Computed values

* amorphous SiO2 surface with 4.1 OH groups per nm², band of the symmetric Si-O stretch of OH bonded to Si (mixed with the Si-O stretch of OH bonded to Si; bend of OH bonded to Si; one mode per cell) at the reacting site before the step O-H* + SiMe3Cl → O-SiMe3* + HCl, simulation cell of 1.5 nm²: rev-vdW-DF2 (remark: not checked against measurements; one small patch, and a learned potential made the glass) infrared intensity (per cell, field normal to the surface) 8.4 km/mol
* amorphous InGaZnO4 surface with 6.9 OH groups per nm², band of the symmetric Si-Cl stretch of Cl bonded to Si (mixed with the skeletal bend at Si bonded to two Cl, O and Si; Si-Si stretch of Si bonded to three Cl and Si; the 3rd highest in wavenumber of 3 such; one mode per cell) at the reacting site after the step O-H* + Si2Cl6 → O-Si(SiCl3)Cl2* + HCl (SiCl3 = trichlorosilyl), simulation cell of 1.2 nm²: PBEsol (remark: not checked against measurements; one small patch, and a learned potential made the glass; the product may have lower forms) infrared intensity (per cell, field normal to the surface) 3.9 km/mol
* hydroxyl-terminated monoclinic HfO2(-111) with 2.3 terminal and 2.3 bridged OH per nm², band of the symmetric In-C stretch of CH3 bonded to In (one mode per cell) at the reacting site after the step O-H* + InMe3 → O-InMe2* + CH4, simulation cell of 1.3 nm²: PBEsol (remark: not checked against measurements; another conformer than in r2SCAN+rVV10; noisy force constants; the product may have lower forms; rough, from few k-points) infrared intensity (per cell, summed over both in-plane directions) 66 km/mol
* β-Si3N4(0001) with 6.0 NH2 and 6.0 NH per nm², band of the torsion of NH2 bonded to N (mixed with the skeletal bend at Mo bonded to four F and two N; one mode per cell) at the reacting site after the step N-MoF5* + N2H4 → N-MoF4(NHNH2)* + HF (earlier: MoF6 binds at N-H and loses F as HF; one surface proton had also moved), 1.5 nm² cell: PBEsol (remark: not checked against measurements; the product may have lower forms; less sure, as it couples to atoms that were held) infrared intensity (per cell, field normal to the surface) 0.9 km/mol
* clean Si(111)-2 × 2 bearing adatoms, band of the Si-B stretch of BH2 bonded to Si (one mode per cell) at the reacting site after the step BH3(g) → BH2* + H* (at an adatom and the nearest rest atom (bare Si and bare Si)), simulation cell of 1.5 nm²: rev-vdW-DF2 (remark: not checked against measurements; the product may have lower forms) infrared intensity (per cell, field normal to the surface) 1.4 km/mol
* O-covered Mo(110) (2×1, 0.5 ML, threefold hollows), band of the rock of CH3 bonded to N (mixed with the antisymmetric N-C stretch of CH3 bonded to N; the 4th highest in wavenumber of 4 such; one mode per cell) at the reacting site after the step SiMe3(NMe2) → SiMe3* + NMe2*, simulation cell of 1.1 nm²: rev-vdW-DF2 (remark: not checked against measurements; the product may have lower forms) infrared intensity (per cell, field normal to the surface) 0.1 km/mol
* bare Si0.25Ge0.75(001)-2×1, band of the Si-P stretch of PH2 bonded to Si (mixed with the motion of the slab's own bonds; one mode per cell) at the reacting site after the step PH3(g) → PH2* + H* (at the two atoms of one dimer (bare Si and bare Si)), simulation cell of 2.5 nm²: r2SCAN+rVV10 (remark: not checked against measurements; the product may have lower forms) infrared intensity (per cell, field normal to the surface) 2.9 km/mol
* hydroxylated α-Al2O3(0001) slab bearing 15.3 bridging OH per square nanometer of surface, band of the bend of OH bonded to Hf (one mode per cell) at the reacting site before the step O-H* + O-Hf(OH)3* → (O)2Hf(OH)2* + H2O (earlier: HfCl4 binds at O-H and loses Cl as HCl, then H2O replaces the grafted group's Cl with OH, releasing HCl (three times)), simulation cell of 1.4 nm²: r2SCAN+rVV10 (remark: not checked against measurements; less sure, as it couples to atoms that were held) infrared intensity (per cell, field normal to the surface) 5.8 km/mol
* hydroxylated hexagonal La2O3(0001) with 10.0 × 10¹⁴ OH per cm², band of the Si-O stretch of O bonded to three La and Si (mixed with the symmetric La-O stretch of O bonded to three La and Si; one mode per cell) at the reacting site after the step O-H* + SiMe3(NMe2) → O-SiMe3* + HNMe2, simulation cell of 1.2 nm²: r2SCAN+rVV10 (remark: not checked against measurements; one of several forms of this termination; the product may have lower forms) infrared intensity (per cell, field normal to the surface) 170 km/mol